First-principles data

1. RuSeS(210) (space group P2_13): r2SCAN meta-GGA (remark: may be polar) E_surf 1.46 J/m²
2. Ga2Ca2GeO7 (space group P2_1): r2SCAN+rVV10 net spin moment 0.00 Bohr magnetons per atom